Calculated properties

- surface step CHC(O)O* + O* → CC(O)O* + OH* on the (211) face of iridium: harmonic transition-state theory on optB88-vdW//rev-vdW-DF2 (remark: the same calculation in rev-vdW-DF2 missed its lab check on barriers) log₁₀(k$_{1}$/s⁻¹), forward step, per site with θ = 1 for each adsorbed reactant, T = 200 °C -4.7, log₁₀(k$_{1}$/s⁻¹), forward step, per site with θ = 1 for each adsorbed reactant, T = 300 °C -1.6, log₁₀(k$_{1}$/s⁻¹), forward step, per site with θ = 1 for each adsorbed reactant, T = 400 °C 0.5, log10 of the backward rate constant in site⁻¹ s⁻¹ at 300 °C and unit coverages -3.4